## pristine GaAs(110), surface As atom (bonded to 2 Ga, and to O of the adsorbate; 1.3 Å above the adsorbate-free surface's top heavy atom) beside intact adsorbed O3, 0.74 nm⁻² coverage
r²SCAN ΔSCF on r²SCAN+rVV10 geometries results
remark: its lab check passed, but had no case like this; its calibration, in a metal, may not carry over; at best metastable, as a reacted form is lower; a bond of the surface opens
binding energy Eb of the arsenic 3d5/2 level with respect to the vacuum level of the surface without adsorbates (calibrated to one measured line): 46.42 eV